With r²SCAN, we obtain for dicalcium ruthenate (space group #61) a density of 4.56 g/cm³, an energy above competing phases of 21 meV/atom and a cohesive energy of 5.50 eV/atom.